Simulation summary

We ran rMS-RPBEl on a (100)-oriented LaSc2Ga2 surface [I4/mmm] (6.6 Å slab) (remark: doubtful: it includes the strain energy of another functional's geometry) and found that its E_surf is 1.23 J/m^2.

When HoAu2 [I4/mmm] is calculated with DFT-PBEsol (remark: doubtful), the density of electronic states g(E) within roughly 0.2 eV on either side of the Fermi level is 1.454 states/eV per atom, the Fermi velocity averaged over the Fermi surface is 1.900 10⁵ m/s and the degree of spin polarisation around E_F is -78.17 %.